Computed values

1. Ti3InN [Pm-3m], +2.25% uniaxial strain along [110]: vdW-DF-cx minimum optical phonon frequency ω_min at the Γ point (imaginary modes negative) 153.6 cm⁻¹
2. NaAgBrI [R3m, rhombohedral]: MACE-MPA-0 (machine-learned potential) minimum optical phonon frequency ω_min at the Γ point (imaginary modes negative) 25.86 cm⁻¹